Simulation summary

Formula  Symmetry  System  Method  Result  measured
hexagonal close-packed Ni  -  -  DFT-PBEsol  net magnetic moment μ 0.6 μB per atom  Ni (fcc, Fm-3m): saturation moment per atom = 0.6 μB
GaB2As3  Imm2, no. 44  (100) facet, 7.2 Å thick film  PBE0@PBE  theoretical band gap 1.9 eV  -
K2BiSbTe4  C2/m  (010) surface, 4.5 Å film  DFT-PBEsol  E_vac − E_CBM 2.8 eV  -
Sn5MgO6  Pmm2, no. 25  -  SevenNet-l3i5+D3(BJ) (machine-learned potential)  G_Hill 21.40 GPa; aggregate Young's modulus Y (VRH) 53.69 GPa; Hill-averaged Poisson ratio 0.254  -